First-principles data

Within HSE06@PBE, the (11-20) surface of InGaPAs (space group P3m1) (8.3 Å film) is found to have an electron affinity χ of 3.66 eV.

Within HSE06@PBE, a (010)-oriented surface of barium disulfide (BaS₂) (space group No. 15) (9.6 Å film) is found to have an electron affinity χ of 2.29 eV.

Within DFT (LDA), the ordered Mg₀.₅Cd₀.₅Te(11-20) surface (space group No. 160) (7.0 Å film) is found to have an electron affinity χ of 3.96 eV.

Within DFT-PBE, the ordered Mg₀.₅Zn₀.₅O(11-20) surface (space group No. 166) (9.0 Å film) is found to have an electron affinity χ of 3.76 eV.

Within DFT-PBEsol, the (111) surface of antifluorite Li2Te (space group Fm-3m) (11.2 Å film) is found to have an electron affinity χ of 1.82 eV.

Within DFT-PBE, the Ag2 Ge1 S3(010) surface (space group No. 36) (10.4 Å film) is found to have an electron affinity χ of 4.65 eV.

Within DFT-PBEsol, the In2 N5 Sc2 Y1(010) surface (space group No. 71) (9.3 Å film) is found to have an electron affinity χ of 3.10 eV.

A slab cut parallel to the (110) plane of indium monophosphide (InP) (about 10 Å thick, with As for the outermost P) was studied in DFT-PBEsol, where its electron affinity χ equals 4.07 eV.

Within rVV10, a two-dimensional structure of Bi1 Sb1 Sn1 Te4 (space group No. 160) (1 layer) is found to have an electron affinity χ of 4.49 eV.

Within DFT-PBEsol, the K1 S2 Y1(11-20) surface (space group No. 166) (10.1 Å film) is found to have an electron affinity χ of 2.50 eV.

Within DFT-PBE, the zinc-blende gallium monophosphide(110) surface (space group No. 216) (17.3 Å film) is found to have an electron affinity χ of 4.23 eV. Experimentally, it has an electron affinity of 3.45 eV (single crystal, (110) face, cleaved surface, approximate preliminary value, photoemission).

Within PBE0@PBE, a slab cut parallel to the (110) plane of muriate of potash (KCl) (about 11 Å thick) is found to have an electron affinity χ of 0.91 eV.

Within DFT-PBEsol, the wurtzite boron nitride(11-20) surface (10.2 Å film) is found to have an electron affinity χ of 2.78 eV. Experimentally, BN (cubic, F-43m) has an electron affinity of -0.3 eV.

Within rev-vdW-DF2, the (001) surface of LaNbO4 (space group I41/a) (8.8 Å film) is found to have an electron affinity χ of 3.09 eV.

A two-dimensional structure of ordered In₀.₅Ga₀.₅S₀.₅Se₀.₅ (space group No. 160) (4 layers) was studied in HSE06@PBE (remark: doubtful), where its electron affinity χ equals 5.48 eV.

A sheet of Janus SnSSe (space group P3m1) (2 layers) was studied in PBE+D3(BJ) (remark: doubtful), where its electron affinity χ equals 5.54 eV.

Within HSE06@PBE, a two-dimensional structure of Hf2 S6 Zr1 is found to have an electron affinity χ of 4.79 eV.

P on the Se site in a sheet of molybdenum(IV) selenide (MoSe₂) (7.14% P) was studied in PBE0@PBE, where its electron affinity χ equals 4.74 eV.

Within HSE06@PBE, a neutral S vacancy (site 2 of 4) in a sheet of Mo1 S4 Se2 W2 (27-atom cell) (remark: doubtful) is found to have an electron affinity χ of 4.10 eV.

A two-dimensional structure of Al1 B1 N2 was studied in DFT (LDA), where its electron affinity χ equals 2.18 eV.

the Mg1 O3 Zn2(11-20) surface (space group No. 156) (9.8 Å film) was studied in r2SCAN+D3(BJ)-ATM, where its electron affinity χ equals 3.67 eV.

A two-dimensional structure of germanium carbide (GeC) was studied in DFT (LDA), where its electron affinity χ equals 2.65 eV.

Within PBEsol+D3, the (010) surface of Na2ZnSnO4 (space group C2/m) (7.9 Å film) is found to have an electron affinity χ of 3.59 eV.

A sheet of ZrSe3 (space group P21/m) (1 layer) was studied in rev-vdW-DF2, where its electron affinity χ equals 5.11 eV.

Within MS2, a two-dimensional structure of S1 Se1 W1 (space group No. 160) (1 layer) (remark: doubtful) is found to have an electron affinity χ of 4.05 eV.

Within DFT (LDA), the pyrite-type palladium diarsenide(001) surface (6.0 Å film) is found to have an electron affinity χ of 4.98 eV.

Within DFT (LDA), a two-dimensional structure of ordered W₀.₅Mo₀.₅S₂ (space group No. 59) (2 layers) is found to have an electron affinity χ of 4.44 eV.

the B1 S3 Tl1(010) surface (space group No. 14) (11.8 Å film) was studied in DFT-r2SCAN, where its electron affinity χ equals 2.66 eV.

the corundum-type gallium sesquioxide(0001) surface (6.7 Å film) was studied in DFT-PBEsol, where its electron affinity χ equals 4.09 eV. Experiment gives Ga2O3 (C2/m) an electron affinity of 4 eV.

Within SCAN, the As1 Cl1 Mg2(11-20) surface (space group No. 160) (6.5 Å film) is found to have an electron affinity χ of 3.77 eV.

Within HSE06@PBE, the (100) surface of HfO2 (space group P42/nmc) (8.9 Å film) is found to have an electron affinity χ of 1.39 eV. Measurements on HfO2 (phase not stated) find an electron affinity of 2.5 eV.

Within DFT-PBE, the chalcopyrite copper indium disulfide(110) surface (space group No. 122) (7.8 Å film) is found to have an electron affinity χ of 4.35 eV. When CuInS2 (chalcopyrite, I-42d) is measured, the electron affinity is 4.04 eV.